Crystal & Symmetry & System & Theory & DOS within ~0.4 eV of E_F [states/eV per atom] \\
\hline
Ta4RhCo & P4/mcc & Cu substituting for Co, 1 in 4 & DFT-r2SCAN & 0.796 \\